Calculated properties

r²SCAN run on trigonal Zr5TiN6 (P-3m1), neutral vacancy on the nitrogen sublattice (VN) (site 1 of 3), 36-atom cell finished: mean outward relaxation of the nearest neighbours around the defect = 0.054 Å, maximum atomic displacement in the host lattice = 0.063 Å
r²SCAN run on tetragonal Sc5Al3N8 (P4mm), neutral vacancy on the nitrogen sublattice (VN) (site 5 of 6), 32-atom cell finished: mean outward relaxation of the nearest neighbours around the defect = 0.050 Å, maximum atomic displacement in the host lattice = 0.081 Å
r²SCAN run on tetragonal Ta4Nb (I4/m), neutral vacancy on the tantalum sublattice (VTa), 25-atom cell finished: mean outward relaxation of the nearest neighbours around the defect = -0.122 Å, maximum atomic displacement in the host lattice = 0.136 Å
r²SCAN run on tetragonal Y5AgCu2 (I4/mcm), neutral vacancy on the yttrium sublattice (VY) (12-fold site), 32-atom cell finished: mean outward relaxation of the nearest neighbours around the defect = -0.063 Å, maximum atomic displacement in the host lattice = 0.462 Å
r²SCAN run on Sr2PtAl (R3m), neutral Pt vacancy, 28-atom cell finished: mean outward relaxation of the nearest neighbours around the defect = 0.148 Å, maximum atomic displacement in the host lattice = 0.149 Å
r²SCAN+D3(BJ) run on trigonal HfZr2SnSe8 (P-3m1), neutral tin-on-hafnium antisite (SnHf), 48-atom cell finished: mean outward relaxation of the nearest neighbours around the defect = 0.043 Å, maximum atomic displacement in the host lattice = 0.043 Å
r²SCAN run on monoclinic K2SrThS4 (P2/m), neutral vacancy on the potassium sublattice (VK) (site 2 of 2), 48-atom cell finished: mean outward relaxation of the nearest neighbours around the defect = 0.051 Å, maximum atomic displacement in the host lattice = 0.135 Å
r²SCAN run on tetragonal La2Zr2O5Te2 (I4/mmm), neutral lanthanum-on-zirconium antisite (LaZr), 33-atom cell finished: mean outward relaxation of the nearest neighbours around the defect = 0.232 Å, maximum atomic displacement in the host lattice = 0.353 Å
r²SCAN run on cubic HfAg3S4 (P-43m), neutral silver-on-hafnium antisite (AgHf), 32-atom cell finished: mean outward relaxation of the nearest neighbours around the defect = 0.065 Å, maximum atomic displacement in the host lattice = 0.092 Å
r²SCAN run on trigonal BaSrGa4O8 (P-31m), neutral vacancy on the gallium sublattice (VGa), 42-atom cell finished: mean outward relaxation of the nearest neighbours around the defect = 0.242 Å, maximum atomic displacement in the host lattice = 0.292 Å
r²SCAN run on rhombohedral Hf2Nb2TiC5 (R3m), neutral vacancy on the hafnium sublattice (VHf) (site 2 of 2), 40-atom cell finished: mean outward relaxation of the nearest neighbours around the defect = 0.061 Å, maximum atomic displacement in the host lattice = 0.074 Å
r²SCAN run on orthorhombic Mn4GaAl3 (Pmmm), neutral aluminum-on-manganese antisite (AlMn) (next to 6 Al, 2 Ga and 4 Mn), 32-atom cell finished: mean outward relaxation of the nearest neighbours around the defect = 0.021 Å, maximum atomic displacement in the host lattice = 0.067 Å
HSE run on monoclinic Li2CoSnS4 (Pc), neutral vacancy on the sulfur sublattice (VS) (site 1 of 4), 32-atom cell finished: mean outward relaxation of the nearest neighbours around the defect = 0.020 Å, maximum atomic displacement in the host lattice = 0.509 Å
r²SCAN run on orthorhombic Ta3Nb13 (Amm2), neutral vacancy on the niobium sublattice (VNb) (site 2 of 7), 32-atom cell finished: mean outward relaxation of the nearest neighbours around the defect = -0.138 Å, maximum atomic displacement in the host lattice = 0.148 Å
r²SCAN run on hexagonal MoSi2C3 (P6_3mc), neutral vacancy on the carbon sublattice (VC) (next to 4 Si), 48-atom cell finished: mean outward relaxation of the nearest neighbours around the defect = 0.210 Å, maximum atomic displacement in the host lattice = 0.629 Å
r²SCAN run on Ga4AlN2As3 (R3m), neutral N vacancy (next to 4 Ga), 30-atom cell finished: mean outward relaxation of the nearest neighbours around the defect = -0.096 Å, maximum atomic displacement in the host lattice = 0.806 Å
r²SCAN run on rhombohedral NiZrF6 (R-3), neutral vacancy on the nickel sublattice (VNi), 32-atom cell (remark: doubtful: the result may have an error that comes from the set-up or the analysis) finished: mean outward relaxation of the nearest neighbours around the defect = 0.206 Å
GGA-PBEsol run on trigonal Fe5Sn (P-3m1), neutral tin-on-iron antisite (SnFe) (next to 12 Fe and 2 Sn), 36-atom cell finished: mean outward relaxation of the nearest neighbours around the defect = 0.062 Å, maximum atomic displacement in the host lattice = 0.157 Å
r²SCAN run on cubic TiTcPtAl (F-43m), neutral vacancy on the platinum sublattice (VPt), 32-atom cell finished: mean outward relaxation of the nearest neighbours around the defect = -0.076 Å, maximum atomic displacement in the host lattice = 0.100 Å
r²SCAN run on cubic Fr2MoCl6 (Fm-3m), neutral vacancy on the molybdenum sublattice (VMo), 36-atom cell finished: mean outward relaxation of the nearest neighbours around the defect = 0.706 Å, maximum atomic displacement in the host lattice = 0.706 Å
r²SCAN run on hexagonal IrCu3 (P6_3/mmc), neutral vacancy on the iridium sublattice (VIr), 24-atom cell finished: mean outward relaxation of the nearest neighbours around the defect = -0.034 Å, maximum atomic displacement in the host lattice = 0.049 Å
r²SCAN run on monoclinic GeSi6C6Sn (Cm), neutral vacancy on the carbon sublattice (VC) (site 4 of 6), 28-atom cell finished: mean outward relaxation of the nearest neighbours around the defect = -0.059 Å, maximum atomic displacement in the host lattice = 0.303 Å
r²SCAN run on tetragonal Ba2AuGa3Ge4 (P-4m2), neutral gold-on-gallium antisite (AuGa) (5-fold site), 40-atom cell finished: mean outward relaxation of the nearest neighbours around the defect = 0.002 Å, maximum atomic displacement in the host lattice = 0.058 Å
r²SCAN run on trigonal Al6P2As3Sb (P3m1), neutral phosphorus-on-antimony antisite (PSb), 48-atom cell finished: mean outward relaxation of the nearest neighbours around the defect = -0.186 Å, maximum atomic displacement in the host lattice = 0.219 Å
r²SCAN run on MgCuAs (P3m1), neutral Cu vacancy (7-fold site), 54-atom cell finished: mean outward relaxation of the nearest neighbours around the defect = -0.069 Å, maximum atomic displacement in the host lattice = 0.496 Å
r²SCAN run on tetragonal Ba4Zn4N (I4/mmm), neutral vacancy on the nitrogen sublattice (VN), 36-atom cell finished: mean outward relaxation of the nearest neighbours around the defect = -0.098 Å, maximum atomic displacement in the host lattice = 0.098 Å
r²SCAN run on BaFeRhP2 (I-4m2), neutral Fe-on-Rh antisite, 25-atom cell finished: mean outward relaxation of the nearest neighbours around the defect = -0.111 Å, maximum atomic displacement in the host lattice = 0.114 Å
r²SCAN run on Sc2Pt3CuSi4 (P-4m2), neutral Pt-on-Sc antisite, 40-atom cell finished: mean outward relaxation of the nearest neighbours around the defect = -0.043 Å, maximum atomic displacement in the host lattice = 0.229 Å
r²SCAN run on tetragonal Hf5Se4 (I4/m), neutral vacancy on the hafnium sublattice (VHf) (13-fold site), 27-atom cell finished: mean outward relaxation of the nearest neighbours around the defect = -0.004 Å, maximum atomic displacement in the host lattice = 0.129 Å
r²SCAN run on tetragonal TaCoAl2 (P4/mmm), neutral vacancy on the cobalt sublattice (VCo), 32-atom cell finished: mean outward relaxation of the nearest neighbours around the defect = -0.061 Å, maximum atomic displacement in the host lattice = 0.061 Å
r²SCAN run on orthorhombic MgHgSeTe (Pmm2), neutral vacancy on the magnesium sublattice (VMg), 32-atom cell finished: mean outward relaxation of the nearest neighbours around the defect = -0.208 Å, maximum atomic displacement in the host lattice = 0.326 Å
r²SCAN run on tetragonal Ni4AuGa3 (P4/mmm), neutral nickel-on-gallium antisite (NiGa) (site 2 of 3), 32-atom cell (remark: doubtful: the result may have an error that comes from the set-up or the analysis) finished: mean outward relaxation of the nearest neighbours around the defect = -0.010 Å